Mg5Rh4In [P4/mmm], (110) surface, 8.8 Å film
functional: r2SCAN
work function: 4.25 eV

Nb6BiSb [No. 200]
functional: PBEsol
density of states within about 0.4 eV of the Fermi level: 0.680 states/eV per atom
energy of mixing from Nb3Bi and Nb3Sb in the Pm-3n structure: 3.170 meV/atom

SiBi4Te7 [No. 164]
functional: HSE06
theoretical widest gap near the Fermi level: 0.933 eV
theoretical gap between filled and empty levels: 0.933 eV

RhNiP [No. 189]
functional: r2SCAN
volume: 11.8 Å³/atom

Pd15PtGe8Si8 [No. 107]
functional: HSE06
density of states within about 0.4 eV of the Fermi level: 0.217 states/eV per atom

Sb6S4Te5 [No. 8]
functional: r²SCAN+rVV10+SOC
theoretical smallest direct gap: 0.382 eV

Pt2CuGa [No. 139], neutral Ga on the Cu site (Ga_Cu), 32-atom cell, from the pure elements
functional: rev-vdW-DF2
remark: doubtful: it includes the strain energy of another functional's geometry
formation energy: -0.35 eV

In4Ga2PAs5 [No. 5], substitutional Pb on the In site (Pb_In) (next to 3 As and 1 P), 1 in 12
functional: MS-B86bl
remark: doubtful: it includes the strain energy of another functional's geometry
substitution energy: 1.18 eV

Sr2Pb4O4Br3Cl [P1]
functional: HSE06
remark: doubtful: it includes the strain energy of another functional's geometry
energy of mixing from SrPb2O2Cl2 and SrPb2O2Br2 in the C2/m structure: 0.776 meV/atom

Ta2W3C5 [No. 187]
functional: PET-MAD-S 1.6 (machine-learned potential)
elastic constant C44: 177.5 GPa
Poisson's ratio (Hill average): 0.220

YHf5N6 [No. 12], (010) face, 14.5 Å film
functional: r2SCAN
work function: 3.56 eV

Be2Si2As3P [No. 5]
functional: PBEsol
longitudinal speed of sound in a polycrystal: 6.672 km/s
transverse speed of sound in a polycrystal: 4.023 km/s
elastic Debye temperature: 502.8 K